{"formula": "Ti substituting for Al at the Σ5 (310)[001] symmetric tilt grain boundary in θ-CuAl2", "case": "segregant areal density 1.1 nm^-2", "xc": "r2SCAN meta-GGA", "remark": "may include another fault beside the boundary", "nearest-neighbor Ti-Al distance (shortest) [angstrom]": 2.71, "nearest-neighbor Ti-Cu distance (shortest) [angstrom]": 2.93, "net Bader charge of the Ti solute atom [e]": 1.09, "extra boundary-normal displacement of the grains compared with the clean boundary (positive = expansion) [angstrom]": -0.02}
{"formula": "Ti_Sc at the Σ11 (113)[1-10] STGB in L1₂ Al3Sc", "case": "segregant areal density 1.81 nm^-2", "xc": "r2SCAN meta-GGA", "nearest-neighbor Ti-Al distance (shortest) [angstrom]": 2.71, "nearest-neighbor Ti-Sc distance (shortest) [angstrom]": 2.93, "net Bader charge of the Ti solute atom [e]": 0.77, "extra boundary-normal displacement of the grains compared with the clean boundary (positive = expansion) [angstrom]": -0.05}